Simulation summary

crystal	symmetry	system	theory	result
V3Ru	Cmcm	Ta substituting for V (site 1 of 2), 16.7% Ta	r2SCAN	density of states within about 0.4 eV of the Fermi level 0.650 states/eV per atom
monoclinic Ta₂WMoN₄ (tantalum tungsten molybdenum nitride)	No. 10	hafnium incorporated on the tantalum sublattice (Hf_Ta) (site 2 of 2), 1 in every 8 substituted	PBEsol	density of states within about 0.4 eV of the Fermi level 0.383 states/eV per atom
tetragonal BaPdCu₅P₂ (barium palladium copper phosphide)	No. 123	arsenic incorporated on the phosphorus sublattice (As_P), 1 in every 8 substituted	HSE06	density of states within about 0.4 eV of the Fermi level 0.179 states/eV per atom
tetragonal CoAl₂ intermetallic	No. 123	cadmium incorporated on the aluminum sublattice (Cd_Al), 1 in every 16 substituted	PBEsol	density of states within about 0.4 eV of the Fermi level 0.453 states/eV per atom
tetragonal CrFeRh₄Ga₂ intermetallic	No. 123	iridium incorporated on the rhodium sublattice (Ir_Rh), 1 in every 16 substituted	PBEsol	density of states within about 0.4 eV of the Fermi level 0.908 states/eV per atom; spin polarisation near the Fermi level -4.02 %; net spin moment of the cell 30.17 μB; largest spin moment on one atom 3.232 μB
Pd3TeSe3	Cm	-	r2SCAN+SOC	density of states within about 0.4 eV of the Fermi level 0.489 states/eV per atom
hexagonal TbIr₃B₂ (terbium iridium boride)	No. 191	gallium incorporated on the boron sublattice (Ga_B), 1 in every 12 substituted	HSEsol	density of states within about 0.4 eV of the Fermi level 0.276 states/eV per atom; spin polarisation near the Fermi level -2.42 %; net spin moment of the cell 36.52 μB; largest spin moment on one atom 6.048 μB
Nb5Ru3	P4/mmm	-	PBEsol	density of states within about 0.4 eV of the Fermi level 1.104 states/eV per atom
trigonal dititanium carbide (Ti₂C)	No. 164	neutral carbon self-interstitial (Cᵢ), periodic cell with 27 atoms	LDA	density of states within about 0.4 eV of the Fermi level 0.729 states/eV per atom
D019 Fe₃Ga	-	silicon incorporated on the iron sublattice (Si_Fe), 1 in every 18 substituted	HISS	density of states within about 0.4 eV of the Fermi level 0.259 states/eV per atom; spin polarisation near the Fermi level -17.25 %; net spin moment of the cell 48.82 μB; largest spin moment on one atom 3.107 μB
tetragonal YMnPt₆ intermetallic	No. 123	neutral vacancy on the manganese sublattice (V_Mn), periodic cell with 32 atoms	r2SCAN	density of states within about 0.4 eV of the Fermi level 0.727 states/eV per atom; spin polarisation near the Fermi level 4.99 %; net spin moment of the cell 13.62 μB; largest spin moment on one atom 4.094 μB
orthorhombic FeCo₃Ni₁₂ intermetallic	No. 38	-	PBEsol	density of states within about 0.4 eV of the Fermi level 1.215 states/eV per atom; spin polarisation near the Fermi level -67.89 %; largest spin moment on one atom 2.798 μB; energy of mixing from CoNi3 and FeNi3 in the I4/mmm structure 2.217 meV/atom
tetragonal YRh₃P (yttrium rhodium phosphide)	No. 107	platinum incorporated on the rhodium sublattice (Pt_Rh) (12-fold site), 1 in every 15 substituted	r2SCAN	density of states within about 0.4 eV of the Fermi level 0.510 states/eV per atom
orthorhombic Ba₂Zn₄Ga₃Ge (barium zinc gallium germanide)	No. 21	cadmium incorporated on the gallium sublattice (Cd_Ga) (5-fold site), 1 in every 9 substituted	r2SCAN	density of states within about 0.4 eV of the Fermi level 0.421 states/eV per atom
rhombohedral Sc₄RhNi₂ intermetallic	No. 166	neutral nickel self-interstitial (Niᵢ), periodic cell with 28 atoms	r2SCAN+rVV10	density of states within about 0.4 eV of the Fermi level 0.578 states/eV per atom
monoclinic Ta₅TiC₅Si	No. 8	neutral interstitial hydrogen atom (Hᵢ), periodic cell with 36 atoms	vdW-DF2	density of states within about 0.4 eV of the Fermi level 0.335 states/eV per atom